DD-RSH-CAM with spin-orbit coupling gives Be4CdTe5 (space group I-4, no. 82) a computed band gap of 2.8 eV.

HSE06 hybrid DFT gives Zn7PbGe8As16 (space group P1) a net magnetic moment μ of 0.0 Bohr magnetons per atom.

a hydrogen-like model (on r²SCAN's band mass) gives interstitial H in SnHgCuAgS4 (space group I-4, no. 82) (remark: a hydrogen-like estimate) a donor level below the CBM of 0.00 eV and an energy separation between the deepest defect level and the nearest band edge of 0.00 eV.

r2SCAN meta-GGA predicts that CuTa16Ti16C15N16 (space group R3m, no. 160) (no spin) has an average volume per atom of 11 Å3/atom.

r2SCAN meta-GGA predicts that NiCo5 (space group P-62m, no. 189) has an E_f of 0.0 eV per atom.

r2SCAN meta-GGA predicts that Pd4LaBaGeSi3 (space group P4/mmm, no. 123) has a bulk modulus B of 72 GPa.

r2SCAN meta-GGA predicts that Sn3Ag3Ni16As7 (space group R3m, no. 160) has a net magnetic moment μ of 0.0 Bohr magnetons per atom.

r2SCAN meta-GGA predicts that Zr3Tl2B4 (space group C2/m) has an E_f of -0.7 eV per atom.

r2SCAN meta-GGA predicts that the (111) surface of CuHf (space group Cmcm, no. 63) has an E_surf of 1.8 J m⁻².

r2SCAN meta-GGA gives Al5ZnIr6 (space group P4/mmm, no. 123) a net magnetic moment μ of 0.0 Bohr magnetons per atom.

r2SCAN meta-GGA gives AlCoY (space group Pnma, no. 62) an E_f of -0.4 eV per atom.

HSEsol predicts that In23BeAg7MgAs16Se16 (space group P1, no. 1) has a net magnetic moment μ of 0.0 Bohr magnetons per atom.

r2SCAN meta-GGA predicts that the (010) surface of Zr19Te20 (space group Pm) has an E_surf of 1.0 J m⁻².

r2SCAN meta-GGA gives Be15Co8Ti6 (space group Fm-3m, no. 225) a shear modulus of 99 GPa and a Young's modulus of elasticity of 235 GPa.

r²SCAN+rVV10 gives the (101) surface of NaSbSe2 (space group P21/c) an E_surf of 0.3 J m⁻².

r2SCAN meta-GGA predicts that CoFe5HfSc2 (space group P-3m1, no. 164) has a max. atomic moment of 2.61 Bohr magnetons, a magnetization of 0.93 T, a magnitude of the spin polarisation P at the Fermi energy of 8 % and a magnetic energy difference ΔE = E_other − EFM (lowest-energy other order) of 59 meV per magnetic atom.